Simulation summary

CaBiO4N (Cm, #8) by HSE06 => computed band gap 3.45 eV
VCa4O5 (R-3m, #166) by r²SCAN+U => maximum local moment m_max 2.24 μ_B, saturation magnetisation μ_0M_s 0.00 T, energy of the lowest non-ferromagnetic order relative to the ferromagnetic state -83 meV per magnetic atom
Mn3Cr4As3 (I4/mmm, #139) by PBE => maximum local moment m_max 3.08 μ_B, saturation magnetisation μ_0M_s 0.00 T, magnitude of the spin polarization at the Fermi level 0.0 %
TlPt3Cs (P-3m1, #164) by r2SCAN => formation energy per atom -0.01 eV/atom